Simulation summary

crystal, symmetry, system, method, remark, result
YNiB2, "Amm2, No. 38", -, DFT (r2SCAN), -, volume 14 Å³/atom
HfZrSi2As2, "P4mm, No. 99", -, DFT (PBEsol), -, "resistivity times mean free path, ρλ (along c) 50.82 10⁻¹⁶ Ω m²; Poisson's ratio (Hill average) 0.224; longitudinal speed of sound in a polycrystal 5.801 km/s; transverse speed of sound in a polycrystal 3.458 km/s; elastic Debye temperature 439.5 K"
AgCd2AlTe4, I-42m, at 1.5 GPa, DFT (r2SCAN), without LO-TO splitting, highest zone-center phonon 311 cm-1
InSiS3, P-31m, +0.5% biaxial strain in the (0001) plane, r²SCAN+D4, -, volume 22 Å³/atom
HfAuGa, "F-43m, No. 216", -, PBEsol on HSE06 bands + spin-orbit coupling, -, "electron mobility at 300 K (mean over directions) 328.4 cm²/(V s); electron mobility at 300 K (in the strained plane, on average) 328.4 cm²/(V s); electron mobility at 300 K (normal to the strained plane) 328.4 cm²/(V s); hole mobility at 300 K (mean over directions) 78.88 cm²/(V s); hole mobility at 300 K (in the strained plane, on average) 78.88 cm²/(V s); hole mobility at 300 K (normal to the strained plane) 78.88 cm²/(V s)"
TaPt6Al, "P4/mmm, No. 123", -, EAM (force field), without LO-TO splitting, highest zone-center phonon 261 cm-1
Cu2HgSiSeS2Te, "Cm, No. 8", under uniaxial strain of -0.5% in the [100] direction, hybrid DFT (HSE06), -, longest distance from Se to its first shell of neighbours 2.605 Å; mean transverse strain 0.133 %
SbNO, Cc, +0.5% biaxial strain in the (001) plane, DFT (PBEsol), -, volume 20 Å³/atom
IrPTe, "P213, No. 198", -, PET-OMAD-S (machine-learned potential), -, longitudinal speed of sound in a polycrystal 5.229 km/s; transverse speed of sound in a polycrystal 3.028 km/s; elastic Debye temperature 379.6 K
AlB2P2As, "Imm2, No. 44", +0.5% equibiaxial strain in (100), DFT (r2SCAN), -, calculated smallest direct gap 0.536 eV
TaNb2Co6Cu3, Immm, -, DFT-LDA, -, density of states within about 0.4 eV of the Fermi level 0.577 states/eV per atom
InAl5P6, "C222, No. 21", -, hybrid DFT (HSE06), -, calculated band gap 2.3 eV
Ta2NiAl3, "R-3m, No. 166", -, DFT (PBEsol), -, lowest optical phonon at the zone centre (negative if imaginary) 123.5 cm⁻¹
GeSi2, "I41/amd, No. 141", "under uniaxial strain of +2% in the [100] direction, other dimensions fixed", GFN1-xTB (tight binding), -, "energy relative to the unstrained cell 3.823 meV/atom; uniaxial stress, positive in tension 2.601 GPa"
Cs2SnBr2Cl2I2, "Fmmm, No. 69", -, PET-OMat-S+D3(BJ) (machine-learned potential), -, formation energy -1.5 eV/atom
CsRbGeBr2Cl2, "I4mm, No. 107", -, hybrid DFT (HSE06), -, highest zone-centre vibration of the computed cell 207.8 cm⁻¹